Computed values

When substitutional germanium on the aluminum site complexed with substitutional silicon on the aluminum site in corundum (Al$_{2}$O$_{3}$) (charge +1, spin 1/2, about C1 symmetry, nucleus: O with 3 Al at 1.85 to 1.95 Å and 1 Ge at 2.14 Å, 2.14 Å from the atom with the most spin) is calculated with DD-PBE0 on HSE06 geometries (remark: this charge is never the stable one), the ¹⁷O Fermi contact term is -66.0 MHz, the ¹⁷O anisotropic hfi parameter (A∥ − a)/2 is -11.9 MHz, the quadrupolar coupling constant χ of oxygen-17 is 2.20 MHz and the net spin within the atom's Voronoi cell is 0.072 electrons.

When the reaction N-TaCl4* + H → N-TaCl3* + HCl (ligand's removal by a hydrogen atom; following N-H* + TaCl5 → N-TaCl4* + HCl; the grafted Ta is bonded to one N of the surface) on θ-TaN(0001) terminated by a full layer of NH at the sites of the next N layer (0.89 nm² cell) is calculated with RPBE//r2SCAN+rVV10 (remark: not checked against measurements; a structure isn't fully relaxed; its electronic state is in doubt; other bonds change too), the E$_{b}$,rev referenced to the adsorbed products is 2.97 eV.

When H diffusion along the (21-31) twin boundary in hcp Ru is calculated with RPBE (remark: the same calculation in r2SCAN missed its lab check), the [$\bar{1}$2$\bar{1}$$\bar{3}$] diffusion activation energy, migration plus any defect formation is 0.16 eV, the activation energy including any defect formation (in the plane, perpendicular to [-12-1-3]) is 0.63 eV, the activation energy in the easiest direction minus the bulk value is -0.34 eV and the segregation-corrected activation energy difference, Q$_{gb}$ + E$_{seg}$ − Q$_{bulk}$ (easiest direction) is -0.71 eV.

When a freestanding 3.11 nm (110) film of CuAl$_{2}$ (space group I4/mcm) (29 atomic layers, both faces Al-terminated and cut 1.35 Å above the next Al layer, with 4.9 O atoms/nm² adsorbed in an ordered layer on the top face) is calculated with r²SCAN, the DOS at E$_{F}$ per conductor atom is 0.318 states/(eV atom).

We ran LAK on r2SCAN geometries on an O atom (bonded to 3 Ga and 1 Zn at 1.90 to 2.15 Å) in amorphous phase of In-Ga-Zn-O with 1:3:2 cation stoichiometry (defect-free, quenched sample 8) (remark: such values missed their lab check; a learned potential made the glass) and found that its ¹⁷O C_Q is 2.69 MHz.

When interstitial carbon complexed with interstitial carbon in cubic diamond (C) (charge -1, C1 symmetry) is calculated with RPBE at r2SCAN's lattice, the shortest C–C bond length at the defect is 1.289 Å and the 2nd-shortest C-C bond length at the defect is 1.359 Å.

When the product complex of the gas-phase ligand exchange MoOCl3 + Al(N(CH3)2)3 → MoO(N(CH3)2)Cl2 + Al(N(CH3)2)2Cl (doublet) is calculated with PBE0-D3(BJ)//ωB97X-D3(BJ) (remark: not checked against measurements), the H$_{rel}$ (298 K, separated reactants as zero) is -280.1 kJ mol⁻¹.

When a shorted capacitor of wurtzite Zn0.67Mg0.33O (0001) between Ti-ended TiC(111) electrodes (8 cation planes thick, ordered alloy with zigzag chains of the rarer cation, rock-salt TiC strained to fit the film, single domain, planes counted from the interface that the polarization points away from) is calculated with r2SCAN+rVV10 (remark: not checked against measurements; the electrode is strained by up to 6.1%; an interface reacted), the layer-projected DOS at the Fermi energy, cation layer 1 is 0.015 per eV per cation, the layer-projected DOS at the Fermi energy, cation layer 2 is 0.0060 per eV per cation, the layer-projected DOS at the Fermi energy, cation layer 3 is 0.0030 per eV per cation, the layer-projected DOS at the Fermi energy, cation layer 4 is 0.0012 per eV per cation, the layer-projected DOS at the Fermi energy, cation layer 5 is 0.00069 per eV per cation and the layer-projected DOS at the Fermi energy, cation layer 6 is 0.0049 per eV per cation.

When an ordered monolayer of the alcohol C8H18O (R-OH → RO* + H*, R = octyl, H* on a surface anion) on bare AlN(10-10) (3.24 molecules per nm², 1 per cell) is calculated with BEEF-vdW on rev-vdW-DF2 geometries (remark: not checked against measurements), the per-molecule reaction energy ΔE$_{r}$ (from the uncoated surface and gaseous reactant, ΔE$_{r}$ < 0 favorable) is -3.48 eV.

When Cr at the coincidence interface of Mo(110) with Ti-terminated TiN(111) (one solute atom per 0.98 nm², matched at 14:13 surface cells, rotated by 0.8°, TiN strained by 0.2% and -2.7%) is calculated with r²SCAN (remark: not checked against measurements; an idealized interface, with no sites tried inside the TiN), the E$_{seg}$ at the most favorable segregation site, relative to a substitutional site in bulk Mo (negative if bound) is -0.06 eV.

When interstitial Rh in amorphous TiSi$_{2}$O$_{6}$ (charge +2, Fermi level at mid-gap, mean over cells' lowest sites) is calculated with DD-PBE0 on r2SCAN geometries (remark: not checked against measurements; a learned potential made the glass), the dissolution energy with respect to a free Rh atom is -2.75 eV.

When a Zr atom (bonded to 1 H at 2.02 Å and 6 O at 2.15 to 2.33 Å; bonded to the added H; 1.5 Å into the orthorhombic Hf0.5Zr0.5O2 from the interface) at an O vacancy with added H (charge 0; spin moment 1 μB; 0.7 Å into the orthorhombic Hf0.5Zr0.5O2 from the interface) in a stack of orthorhombic Hf$_{0.5}$Zr$_{0.5}$O$_{2}$(100) film on an amorphous SiO$_{2}$ substrate is calculated with PBEsol ΔSCF on HSE06 geometries (remark: atoms' shifts narrowly missed their lab check; one small model of the interface; the alloy is an ordered stand-in), the initial-state contribution to the Zr 3d core-level shift relative to the same atom without the defect is -0.19 eV and the final-state (screening) contribution to the Zr 3d binding energy shift relative to the same atom in the defect-free structure is -0.85 eV.

We ran r²SCAN on P on the In sublattice near the interface of an In$_{0.5}$Ga$_{0.5}$As film pseudomorphic to InP(001) (3.8 Å into the InP from interface 1, at a site bonded to 4 P) (remark: one site in one model; the same calculation in HSE06 missed its lab check) and found that its effective electron correlation energy, U_eff, of the defect in charge state +1 is 0.16 eV, its effective electron correlation energy, U_eff, of the defect in charge state 0 is 0.62 eV and its effective electron correlation energy, U_eff, of the defect in charge state -1 is 0.19 eV.

We ran r2SCAN+rVV10//rev-vdW-DF2 on the reaction SiH3Cl* → SiH2Cl* + H* on Si-terminated MnP-type RhSi(011) (axes b < a < c) precovered with 4.4 CH2CHCH2 per nm² (1.58 nm² cell) (remark: not checked against measurements; an adsorbed state may be short-lived; the layer rearranges into a higher form than its reference, and a lower one may exist) and found that its reaction energy relative to isolated adsorbed species, without coadsorbate interactions is -0.89 eV.

We ran r²SCAN on Ca$_{2}$Pt$_{2}$Cd (space group Immm) (remark: not checked against measurements) and found that its ρ₀λ product along a (constant mean free path approximation) is 11.4 ×10⁻¹⁶ Ω m², its product of bulk resistivity and electron mean free path for current along b, with constant mean free path is 14.0 ×10⁻¹⁶ Ω m², its ρλ along the c axis at constant λ is 21.6 ×10⁻¹⁶ Ω m² and its directionally averaged resistivity–mean free path product, constant-λ approximation is 14.6 ×10⁻¹⁶ Ω m².

When Zr (space group P6$_{3}$/mmc) (in tension along [2-1-10], other stresses relaxed) is calculated with r²SCAN, the strain perpendicular to both the pulling direction and [0001] at 1% axial extension is -0.3 %, the strain perpendicular to both the pulling direction and [0001] at 2.5% axial extension is -0.8 %, the strain perpendicular to both the pulling direction and [0001] at 3.8% axial extension is -1.3 %, the strain perpendicular to both the pulling direction and [0001] at 4.4% axial extension is -1.5 %, the strain perpendicular to both the pulling direction and [0001] at 5% axial extension is -1.8 % and the strain perpendicular to both the pulling direction and [0001] at 5.3% axial extension is -2.0 %.

When a Cl atom (bonded to Hf, and to Ti of the surface; one of 3 alike) of intact adsorbed HfCl4 on OH-terminated anatase TiO$_{2}$(001) (4.7 terminal OH nm⁻²) (coverage 0.78 per nm²) is calculated with r2SCAN+rVV10 (remark: the real surface's full reconstruction is left out), the d(Cl–Hf) is 2.52 Å, the Cl(adsorbate)-Ti(surface) bond distance is 2.65 Å and the z coordinate relative to the highest non-hydrogen atom of the slab without adsorbate is 0.9 Å.

When an O atom (bonded to 3 In and 1 Ga at 1.87 to 2.28 Å) in amorphous oxide of In and Ga in the atomic ratio 1:2 (defect-free, quenched sample 5) is calculated with r2SCAN with semicore states (remark: such values missed their lab check; a learned potential made the glass), the ¹⁷O C_Q is 2.66 MHz.

We ran r²SCAN on an O vacancy near the interface of amorphous HfO2 on amorphous SiO2 (0.8 Å into the amorphous SiO2 from interface 1) (remark: one site in one model; a nearby site is lower; a lower state of another sort isn't counted; the same calculation in HSE06 missed its lab check) and found that its (+2/0) charge transition level above the VBM of amorphous HfO$_{2}$ is 1.20 eV.

When F atom transfer from adsorbed Al(C$_{2}$H$_{5}$)F$_{2}$ to the Al-terminated Ni$_{2}$Al$_{3}$(10$\bar{1}$1) surface, leaving Al(C$_{2}$H$_{5}$)F* is calculated with optB88-vdW//rev-vdW-DF2 (remark: the same calculation in rev-vdW-DF2 missed its lab check), the reaction barrier measured from the adsorbed reactant is 0.51 eV and the apparent activation energy relative to the gas-phase reactant is -1.96 eV.

We ran r2SCAN+rVV10 on a shorted capacitor of tetragonal (P4mm) PbTiO$_{3}$ (001) on SrO-ended SrRuO$_{3}$(001) and under SrO-ended SrVO$_{3}$(001) (17 cation planes thick, ending in TiO2, cubic perovskite SrRuO3 and cubic perovskite SrVO3 strained to fit the film, abrupt single-domain model, polarized away from the top interface, reached by spontaneous reversal from the opposite polarity) (remark: not checked against measurements; carriers spilled into the film in r2SCAN+rVV10, so barriers and fields reflect a pinned band edge, not the interface) and found that its out-of-plane electric field E$_{film}$ (negative if opposed to the polarization P) is -3.9 MV/cm.

We ran one-shot HSE06 on r2SCAN+rVV10 orbitals and geometries on an unsupported 8-cation-layer (101) slab cleaved from ferroelectric o-Hf$_{0.5}$Zr$_{0.5}$O$_{2}$ (Pca21) (polar axis c, Hf and Zr in alternate planes, with 1 × (O replaced by 2 Cl) on each face per 37 Å² cell) (remark: not checked against measurements; includes the effect of the field from its faces' net charge; it may have no barrier to the lower form; only metastable) and found that its slab excess energy over the bulk crystal and isolated HCl and H$_{2}$O at 0 K, divided by the combined area of both faces is 0.680 J/m2 and its energy with respect to the bulk monoclinic (P21/c) phase and isolated HCl and H$_{2}$O molecules at 0 K is 261.5 meV per cation.

When a Cl atom (in ClH2Si; bonded to Si) of reacted SiH2Cl2 (split into ClH2Si (on O) and Cl (on In)) on (111)-oriented bixbyite In$_{2}$O$_{3}$ with a bare surface (coverage 0.56 per nm²) is calculated with HSE06 ΔSCF on r2SCAN+rVV10 geometries (remark: its lab check passed, but had no case like this; other products may be lower), the E$_{B}$(Cl 2p3/2) (adsorbate-free surface E$_{vac}$ = 0, calibrated to one experimental line) is 205.74 eV.

We ran HSE06-D3(BJ)//r2SCAN+rVV10 on the ligand transfer F* + HCOOH → HCOO* + HF, which hands HCOO to a top Zr atom (originally bonded to 5 F and 3 O) on F-covered monoclinic ZrO$_{2}$($\bar{1}$11), 18.0 F atoms/nm² (1.33 nm² cell) (remark: not checked against measurements; the product has a lower form; the starting site has a lower form; the surface is metastable, as it has a lower form) and found that its E$_{rxn}$, isolated reactants to isolated products is 0.20 eV and its product desorption energy is 0.51 eV.